Calculated properties

[PBEsol] Al₃Pd₄Hf (R3̄m), (112̄0) slab, 8.8 Å film (remark: doubtful): density of states within about 0.2 eV of the Fermi level = 0.488 states/eV per atom
[r²SCAN] Zn₃Ca₂ (P4/mbm), (100) slab, 7.0 Å film (remark: doubtful): density of states within about 0.2 eV of the Fermi level = 0.650 states/eV per atom
[r²SCAN] CoIrTiSi (F4̄3m), (110) slab, 10.4 Å film (remark: not the ground state): density of states within about 0.2 eV of the Fermi level = 0.314 states/eV per atom, spin polarisation near the Fermi level = 32.23 %, largest spin moment on one atom = 1.570 μB
[PBEsol] In₅Hf₂ (P4/mbm), (100) slab, 5.1 Å film: density of states within about 0.2 eV of the Fermi level = 0.756 states/eV per atom
[BEEF-vdW] Ni₂TiSc (P4/mmm), (110) slab, 6.4 Å film: density of states within about 0.2 eV of the Fermi level = 0.823 states/eV per atom
[optB88-vdW] SnCu₂Pd₂ (C2/m), (010) slab, 8.0 Å film: density of states within about 0.2 eV of the Fermi level = 0.451 states/eV per atom
[HISS] Ag₂MgBa₃ (P4/mmm): density of states within about 0.2 eV of the Fermi level = 0.886 states/eV per atom
[HSE06] Zn₉Mg₂Ca (C2/m), (100) slab, 8.5 Å film: density of states within about 0.2 eV of the Fermi level = 0.304 states/eV per atom
[r²SCAN] Ta₂ZrC₃ (I4/mmm), (001) slab, 6.8 Å film (remark: doubtful): density of states within about 0.2 eV of the Fermi level = 0.239 states/eV per atom
[MS-PBEl] Ba3As (R-3m), (11-20) surface, 4.6 Å film: density of states within about 0.2 eV of the Fermi level = 1.373 states/eV per atom
[PBEsol] CeYbSe₃ (Cmcm) (remark: doubtful): density of states within about 0.2 eV of the Fermi level = 4.094 states/eV per atom
[r²SCAN] MgIr4, (110) film, about 13 Å thick ({210} on the underlying cubic axes), with Ru for the outermost Ir: density of states within about 0.2 eV of the Fermi level = 0.985 states/eV per atom
[r²SCAN] GaAg₂Y₈ (C2/m), (100) slab, 8.4 Å film: density of states within about 0.2 eV of the Fermi level = 1.130 states/eV per atom
[TASK] AuPt₃ (Pmmm): density of states within about 0.2 eV of the Fermi level = 1.285 states/eV per atom, mean Fermi velocity = 3.262 10⁵ m/s
[LDA] CoNb (P6₃/mmc), (101̄0) slab, 12.9 Å film: density of states within about 0.2 eV of the Fermi level = 1.354 states/eV per atom
[N12] AgBa₂ (I4/mmm): density of states within about 0.2 eV of the Fermi level = 1.118 states/eV per atom, mean Fermi velocity = 3.516 10⁵ m/s